We ran HSE06 on isolated chromium adatom on an unsupported 2H-WSe$_{2}$ monolayer (remark: such sites, shapes and spins missed their lab check) and found that its height of the Cr atom above the sheet's outer atomic plane (charge 0) is 2.01 Å and its Bader charge of the Cr atom (charge 0) is 0.40 e.